First-principles data

O vacancy with added H near the interface of monoclinic HfO2(001) on amorphous SiO2, at a depth of 5.9 Å in monoclinic HfO2 from interface 1 | HSE06 (remark: one site in one model; the passivant doesn't stay bonded at the defect; its depth differs with its charge; this method missed its lab check) | transition level above valence band of monoclinic HfO2 (+3/+1) 2.27 eV